Relaxed structures from a DFT study of the reaction GeH3* → GeH2* + H* (decomposition of an adsorbed fragment; the group's H moves to a surface Ge atom that is two bonds from its site, and its Ge atom bonds to a surface Ge atom that is two bonds from its site) at the two atoms of one dimer (Ge-GeH3 and Ge-H) on otherwise clean Ge(001)-2×1, strained by +1.5% in its plane

They can include metastable forms and reference structures, such as a clean host or a free molecule. Learned potentials proposed many of the starting structures, and made any amorphous part.

A slab (Ge113H36), relaxed in r2SCAN+rVV10 with the first 64 atoms held:
149
Lattice="16.241 0 0 0 16.241 0 0 0 25" pbc="T T F"
H 2.03 0.848 6
H 6.09 0.848 6
H 10.151 0.848 6
H 14.211 0.848 6
H 2.03 3.212 6
H 6.09 3.212 6
H 10.151 3.212 6
H 14.211 3.212 6
H 2.03 4.908 6
H 6.09 4.908 6
H 10.151 4.908 6
H 14.211 4.908 6
H 2.03 7.272 6
H 6.09 7.272 6
H 10.151 7.272 6
H 14.211 7.272 6
H 2.03 8.969 6
H 6.09 8.969 6
H 10.151 8.969 6
H 14.211 8.969 6
H 2.03 11.333 6
H 6.09 11.333 6
H 10.151 11.333 6
H 14.211 11.333 6
H 2.03 13.029 6
H 6.09 13.029 6
H 10.151 13.029 6
H 14.211 13.029 6
H 2.03 15.393 6
H 6.09 15.393 6
H 10.151 15.393 6
H 14.211 15.393 6
Ge 2.03 2.03 6.987
Ge 6.09 2.03 6.987
Ge 10.151 2.03 6.987
Ge 14.211 2.03 6.987
Ge 2.03 6.09 6.987
Ge 6.09 6.09 6.987
Ge 10.151 6.09 6.987
Ge 14.211 6.09 6.987
Ge 2.03 10.151 6.987
Ge 6.09 10.151 6.987
Ge 10.151 10.151 6.987
Ge 14.211 10.151 6.987
Ge 2.03 14.211 6.987
Ge 6.09 14.211 6.987
Ge 10.151 14.211 6.987
Ge 14.211 14.211 6.987
Ge 0 2.03 8.387
Ge 4.06 2.03 8.387
Ge 8.12 2.03 8.387
Ge 12.181 2.03 8.387
Ge 0 6.09 8.387
Ge 4.06 6.09 8.387
Ge 8.12 6.09 8.387
Ge 12.181 6.09 8.387
Ge 0 10.151 8.387
Ge 4.06 10.151 8.387
Ge 8.12 10.151 8.387
Ge 12.181 10.151 8.387
Ge 0 14.211 8.387
Ge 4.06 14.211 8.387
Ge 8.12 14.211 8.387
Ge 12.181 14.211 8.387
Ge 4.072 0 9.781
Ge 8.052 0 9.778
Ge 12.201 0 9.788
Ge 16.181 0 9.777
Ge 0 4.053 9.771
Ge 4.102 4.054 9.77
Ge 8.105 4.064 9.793
Ge 12.238 4.069 9.794
Ge 4.06 8.12 9.779
Ge 8.055 8.121 9.776
Ge 12.22 8.12 9.782
Ge 16.197 8.12 9.776
Ge 0.001 12.188 9.772
Ge 4.102 12.186 9.77
Ge 8.107 12.178 9.793
Ge 12.239 12.172 9.794
Ge 1.996 -0.001 11.078
Ge 10.113 0 11.074
Ge 2.057 4.069 11.094
Ge 10.175 4.084 11.125
Ge 1.997 8.12 11.101
Ge 10.125 8.12 11.06
Ge 2.058 12.172 11.095
Ge 10.177 12.157 11.126
Ge 6.061 0 11.278
Ge 14.191 0 11.281
Ge 6.095 4.043 11.251
Ge 14.258 4.045 11.253
Ge 6.057 8.12 11.261
Ge 14.207 8.12 11.278
Ge 6.096 12.197 11.251
Ge 14.259 12.196 11.254
Ge 2.031 2.024 12.444
Ge 2.031 14.215 12.448
Ge 10.155 2.024 12.462
Ge 2.063 6.086 12.462
Ge 10.228 6.157 12.49
Ge 10.231 10.084 12.488
Ge 2.064 10.153 12.46
Ge 10.156 14.217 12.466
Ge 6.075 2.03 12.727
Ge 14.244 2.031 12.726
Ge 5.988 6.069 12.677
Ge 14.287 6.058 12.691
Ge 5.989 10.172 12.678
Ge 14.289 10.182 12.692
Ge 6.075 14.21 12.726
Ge 14.244 14.21 12.725
Ge 8.131 6.044 13.938
Ge 8.134 10.194 13.935
Ge 8.208 1.874 14.045
Ge 12.107 2.142 14.034
Ge 3.953 2.162 14.046
Ge 12.166 6.002 14.004
Ge 12.167 10.238 14.005
Ge 3.956 14.079 14.048
Ge 12.11 14.1 14.036
Ge 8.206 14.368 14.047
Ge 0.122 1.911 14.052
Ge 3.914 6.038 14.064
Ge 0.138 6.243 14.052
Ge 0.14 9.999 14.051
Ge 3.913 10.203 14.064
Ge 0.12 14.331 14.055
Ge 3.067 0 14.813
Ge 11.198 0 14.835
Ge 9.195 3.985 14.81
Ge 1.029 4.078 14.786
Ge 1.029 12.164 14.786
Ge 9.194 12.257 14.808
Ge 8.507 8.12 15.124
Ge 3.267 8.12 15.24
Ge 12.281 8.12 15.249
Ge 0.668 0.001 15.635
Ge 3.41 4.083 15.602
Ge 11.578 4.088 15.572
Ge 3.41 12.158 15.602
Ge 11.577 12.154 15.569
Ge 8.784 0.001 15.653
Ge 0.701 8.121 15.68
H 13.533 8.117 16.16
H 3.952 8.121 16.628
Ge 10.315 8.122 16.705
H 10.23 6.872 17.583
H 10.23 9.376 17.578

A slab (Ge113H36), relaxed in r2SCAN+rVV10 with the first 64 atoms held:
149
Lattice="16.241 0 0 0 16.241 0 0 0 25" pbc="T T F"
H 2.03 0.848 6
H 6.09 0.848 6
H 10.151 0.848 6
H 14.211 0.848 6
H 2.03 3.212 6
H 6.09 3.212 6
H 10.151 3.212 6
H 14.211 3.212 6
H 2.03 4.908 6
H 6.09 4.908 6
H 10.151 4.908 6
H 14.211 4.908 6
H 2.03 7.272 6
H 6.09 7.272 6
H 10.151 7.272 6
H 14.211 7.272 6
H 2.03 8.969 6
H 6.09 8.969 6
H 10.151 8.969 6
H 14.211 8.969 6
H 2.03 11.333 6
H 6.09 11.333 6
H 10.151 11.333 6
H 14.211 11.333 6
H 2.03 13.029 6
H 6.09 13.029 6
H 10.151 13.029 6
H 14.211 13.029 6
H 2.03 15.393 6
H 6.09 15.393 6
H 10.151 15.393 6
H 14.211 15.393 6
Ge 2.03 2.03 6.987
Ge 6.09 2.03 6.987
Ge 10.151 2.03 6.987
Ge 14.211 2.03 6.987
Ge 2.03 6.09 6.987
Ge 6.09 6.09 6.987
Ge 10.151 6.09 6.987
Ge 14.211 6.09 6.987
Ge 2.03 10.151 6.987
Ge 6.09 10.151 6.987
Ge 10.151 10.151 6.987
Ge 14.211 10.151 6.987
Ge 2.03 14.211 6.987
Ge 6.09 14.211 6.987
Ge 10.151 14.211 6.987
Ge 14.211 14.211 6.987
Ge 0 2.03 8.387
Ge 4.06 2.03 8.387
Ge 8.121 2.03 8.387
Ge 12.181 2.03 8.387
Ge 0 6.09 8.387
Ge 4.06 6.09 8.387
Ge 8.121 6.09 8.387
Ge 12.181 6.09 8.387
Ge 0 10.151 8.387
Ge 4.06 10.151 8.387
Ge 8.121 10.151 8.387
Ge 12.181 10.151 8.387
Ge 0 14.211 8.387
Ge 4.06 14.211 8.387
Ge 8.121 14.211 8.387
Ge 12.181 14.211 8.387
Ge 16.172 0 9.781
Ge 4.124 4.063 9.787
Ge 8.104 4.061 9.789
Ge 12.217 4.067 9.801
Ge 16.213 4.062 9.792
Ge 4.069 8.113 9.776
Ge 8.074 8.117 9.771
Ge 12.221 8.103 9.761
Ge 16.185 8.117 9.776
Ge 4.116 12.19 9.768
Ge 8.105 12.188 9.772
Ge 12.255 12.195 9.76
Ge 16.234 12.184 9.783
Ge 4.082 16.237 9.796
Ge 8.061 16.238 9.79
Ge 12.175 16.235 9.798
Ge 10.153 8.077 11.039
Ge 10.196 12.219 11.037
Ge 1.991 0.002 11.081
Ge 2.059 4.061 11.081
Ge 10.153 4.079 11.13
Ge 1.997 8.12 11.083
Ge 2.07 12.183 11.083
Ge 10.101 16.217 11.128
Ge 6.064 8.105 11.246
Ge 6.105 12.207 11.25
Ge 14.173 0.004 11.28
Ge 6.125 4.063 11.294
Ge 14.218 4.07 11.295
Ge 14.196 8.106 11.27
Ge 14.24 12.183 11.264
Ge 6.076 16.229 11.304
Ge 10.268 10.148 12.263
Ge 2.024 2.032 12.453
Ge 10.135 2.026 12.474
Ge 2.02 6.09 12.456
Ge 10.134 6.117 12.512
Ge 2.053 10.152 12.455
Ge 2.023 14.214 12.456
Ge 10.085 14.177 12.506
Ge 6.072 10.153 12.629
Ge 6.087 2.029 12.745
Ge 14.2 2.031 12.739
Ge 6.086 6.107 12.746
Ge 14.246 10.148 12.695
Ge 14.211 14.207 12.722
Ge 14.178 6.097 12.758
Ge 6.11 14.195 12.773
Ge 8.31 10.169 13.642
Ge 12.086 10.141 13.913
Ge 0.092 1.909 14.046
Ge 3.953 2.155 14.047
Ge 3.953 5.967 14.044
Ge 0.085 6.222 14.047
Ge 0.113 10.027 14.036
Ge 3.997 10.277 14.042
Ge 3.958 14.084 14.043
Ge 12.067 14.161 14.023
Ge 8.211 1.896 14.072
Ge 12.071 2.167 14.063
Ge 12.027 6.029 14.071
Ge 8.186 6.212 14.14
Ge 0.092 14.335 14.051
Ge 8.223 14.227 14.163
Ge 11.123 0.032 14.849
Ge 0.987 4.067 14.817
Ge 3.076 8.128 14.812
Ge 1.003 12.18 14.816
Ge 3.058 16.237 14.818
Ge 9.153 4.044 14.868
Ge 11.426 8.156 15.194
Ge 8.928 8.399 15.233
Ge 8.856 11.974 15.219
Ge 11.36 12.103 15.201
Ge 0.657 0.003 15.634
Ge 3.389 4.062 15.633
Ge 11.539 4.087 15.632
Ge 0.673 8.127 15.629
Ge 3.408 12.18 15.63
Ge 8.75 16.221 15.664
H 11.926 8.253 16.649
H 11.917 12.077 16.637
Ge 8.231 10.175 16.883
H 6.693 10.153 16.95
H 8.769 10.18 18.325
